When Ti_Hf in HfMgPd2 in Fm-3m, cubic (1 of 8 replaced) is calculated with r²SCAN+rVV10, the substitution energy is 0.40 eV.
We ran r2SCAN on Sb_Bi in mullite-type Al4Bi2O9 (1 of 4 replaced) and found that its substitution energy is -0.21 eV.
When Be_Ru in B2Ru in Pmmn, orthorhombic (1 of 8 replaced) is calculated with PBEsol, the substitution energy is 2.26 eV.
When Cd substituting for Sn (6-fold site) in Sn3O4 in P21/c (1 in 12) is calculated with HSE06 (remark: doubtful: it includes the strain energy of another functional's geometry), the substitution energy is 4.02 eV.